r2SCAN run on tetragonal Ag₅(PO₄)Se (P4/nmm, no. 129) finished: volume = 15.7 Å³ per atom
PBE run on La2Mg2S5 (Cmc21) finished: magnetic moment = 0.00 μB per atom